Calculated properties

| formula | symmetry | case | functional | remark | result |
|---|---|---|---|---|---|
| cesium rubidium silver phosphide (CsRb2Ag3P2) | R-3m | - | DFT-LDA | - | mh* (harmonic average over directions) 0.461 m_e |
| magnesium zinc telluride (MgZnTe2) | Pm | - | r²SCAN | - | mh* (harmonic average over directions) 0.399 m_e |
| MgCu2SiSe3Te | Cm | - | DFT-LDA | - | mh* (harmonic average over directions) 0.281 m_e |
| zirconium tin sulfide (ZrSn2S6) | P-31m | sheet, 3 layers | HISS+SOC | doubtful | mh* (harmonic average over directions) 0.556 m_e |
| silver bismuth fluoride (AgBiF4) | I4_1md | - | GGA-PBEsol | doubtful | mh* (harmonic average over directions) 3.054 m_e |
| AcHO2 | P2_1 | - | GGA-PBEsol | doubtful | mh* (harmonic average over directions) 1.748 m_e |
| TaNbI6Br2 | C2 | - | r2SCAN+rVV10 | doubtful | mh* (harmonic average over directions) 0.727 m_e |
| GaAl2P2Sb | I-4m2 | - | r²SCAN | - | mh* (harmonic average over directions) 0.252 m_e |
| yttrium hafnium zirconium oxide (Y4HfZr2O12) | P-1 | - | GGA-PBEsol | - | mh* (harmonic average over directions) 1.936 m_e; excess enthalpy over a mechanical mixture of P-1 Y4Zr3O12 and P-1 Y4Hf3O12 -3.120 meV/atom |
| strontium orthovanadate | C2 | - | rMS-RPBEl | doubtful | mh* (harmonic average over directions) 2.111 m_e |
| Ca6HfSe2S6 | Fm-3m | - | GGA-PBEsol | - | mh* (harmonic average over directions) 0.563 m_e; G_VRH 34.50 GPa; Hill-averaged Young's modulus 84.81 GPa; single-crystal elastic constant C11 115.5 GPa; single-crystal elastic constant C12 20.48 GPa; single-crystal elastic constant C44 27.79 GPa |
| Cs-Mg-Sn compound Cs2MgSn | Cmcm | - | BEEF-vdW | doubtful | mh* (harmonic average over directions) 0.994 m_e |